Computed values

With r2SCAN, we obtain for rhombohedral ordered MgTe0.25Se0.75(01-15) in No. 166 a surface energy of 0.38 J/m2.